Computed values

Within r2SCAN meta-GGA, TiSnBi in Fddd is found to have a real part of the dielectric constant at a wavelength of 633 nm of 1.1 and an imaginary relative permittivity (2nk) at 633 nm of 26.
Pa₂BaO₆ in P-3m1 was studied in r2SCAN meta-GGA, where its principal component of the electric field gradient at the barium site equals -3.72 ×10²¹ V/m², its quadrupole asymmetry parameter for barium equals 0.00, its Ba quadrupolar coupling constant C_Q (absolute value) equals 21.2 MHz, its highest nuclear quadrupole resonance frequency of barium equals 10.6 MHz, its principal component of the electric field gradient at the protactinium site equals -15.8 ×10²¹ V/m² and its quadrupole asymmetry parameter for protactinium equals 0.00.
Within HSE06 hybrid DFT, V₂Cr₂OF₆ in Fd-3m is found to have a largest absolute integrated magnetization in any Cr atomic sphere of 3.40 Bohr magnetons and a largest absolute integrated magnetization in any V atomic sphere of 2.20 Bohr magnetons.
Cs2Rb3Br5 in C2/m was studied in r2SCAN+rVV10 shifted to the HSE06 gap, where its direct absorption onset at α = 1 μm⁻¹ equals 5.30 eV, its calculated energy difference ΔE (absorption onset minus band gap) equals 0.11 eV, its direct absorption onset at α = 10 μm⁻¹ equals 6.06 eV, its α at 589 nm (direct transitions only) equals 0.00 per μm and its ideal solar cell efficiency for a 0.5 μm thick absorber with direct absorption only equals 0.0 %.
Within r2SCAN + spin-orbit coupling, YBr₂Cl in C2/m is found to have a r²SCAN bandgap including SOC of 4.21 eV.
V2CoB2 in P4/mbm was studied in r2SCAN meta-GGA, where its intensity reflection coefficient at 450 nm equals 52 %, its intensity reflection coefficient at 550 nm equals 52 %, its intensity reflection coefficient at 633 nm equals 55 % and its intensity reflection coefficient at 650 nm equals 56 %.
Within r2SCAN meta-GGA, Mn₂NbHf in I4/mmm is found to have an average Hf Bader charge of 0.91 e, an average Nb Bader charge of -0.08 e and an average Mn Bader charge of -0.41 e.
Ca3Ga2N4 in C2/m was studied in HSE06 hybrid DFT, where its calculated band gap equals 2.12 eV.
Within HSE06 hybrid DFT, Mn₃CaK₄F₁₂ in Im-3m is found to have a calculated band gap of 4.94 eV.
Zn₃Pt₄Ni in I4/mmm was studied in r2SCAN meta-GGA, where its modulus of rigidity (G) equals 74.0 GPa, its Young's modulus (Y) equals 198 GPa, its Poisson's ratio ν equals 0.34, its crystal density equals 15.5 g/cc, its bulk modulus equals 204 GPa and its universal elastic anisotropy index equals 0.83.
AlCuTi in Cmcm was studied in r2SCAN meta-GGA, where its CIE 1976 lightness equals 76, its a* equals 2, its CIE b* equals 1 and its C*_ab equals 2.
Within r2SCAN+U, SrCrF5 in P21/c is found to have a magnetic moment of 0.00 μ_B/atom.
La14Co3Au6 in P3m1 was studied in r2SCAN meta-GGA, where its Fermi-level DOS including spin-orbit effects equals 1.01 per eV per atom.
Within r2SCAN meta-GGA, PbH₂F₄ in Fddd is found to have a volume of 12.9 A^3/atom.
Au₅PdCa₈ in I-4 was studied in r2SCAN meta-GGA, where its C11 equals 80.4 GPa, its C12 equals 26.9 GPa, its C13 equals 25.8 GPa, its C33 equals 79.2 GPa, its C44 equals 8.8 GPa and its C66 equals 9.2 GPa.
Within r2SCAN meta-GGA, InRh₄Y₅ in P4/mmm is found to have a spectral width of the indefinite-permittivity range of 0.00 eV and a mean imaginary part of the interband dielectric function from 800 to 2500 nm of 32.
Within r2SCAN+U+rVV10, Co₂LiRb₃Br₈ in P-3m1 is found to have a conduction-band effective mass along c of 13 mₑ.
BeTh₂C₂ in I4/mmm was studied in r2SCAN meta-GGA, where its d_NN(Be–C) equals 1.75 angstrom and its d_NN(Th–C) equals 2.42 angstrom.
Fe₆Co₂CaSr₇O₂₄ in Amm2 was studied in HSE06 hybrid DFT, where its calculated bandgap E_g for a single spin orientation equals 1.24 eV.
Within r2SCAN+rVV10, AuLaSrTe₃ in Pnma is found to have a mean Bader basin volume V_Bader of Sr of 20.2 Å3, a mean Bader basin volume V_Bader of La of 22.9 Å3, a mean Bader basin volume V_Bader of Au of 27.3 Å3 and a mean Bader basin volume V_Bader of Te of 39.2 Å3.
Within r2SCAN meta-GGA, CaTi2Rh3 in P4/mmm is found to have a CIE 1976 lightness of 73, an a* of 2, a CIE b* of -3 and a C*_ab of 4.
Within r2SCAN meta-GGA, Sc3Ir4Ga in Pmmm is found to have an intensity reflection coefficient at 450 nm of 42 %, an intensity reflection coefficient at 550 nm of 46 %, an intensity reflection coefficient at 633 nm of 52 % and an intensity reflection coefficient at 650 nm of 54 %.
Zn₃Pt₂NiY₃ in P-62m was studied in r2SCAN meta-GGA, where its C_abs/V of a small sphere in water (400–700 nm) equals 19 μm²/μm³ and its C_abs/V of a small sphere in water (700–1350 nm) equals 5.7 μm²/μm³.
PuRb₂CsI₈ in P2/m was studied in HSE06 hybrid DFT, where its calculated band gap equals 0.00 eV.